Simulation summary

| Compound | Space group | Functional | m_h* (harmonic average over directions) [mₑ] |
|---|---|---|---|
| KSePTe | Cc | TASK | 1.198 |